Calculated properties

At the r2SCAN level, Pb2Cl5F (I4mm, no. 107) shows an electron effective mass m* of 0.39 m_e.
According to MS0, In5GaP6 (C2) has an electron effective mass m* of 0.09 m_e.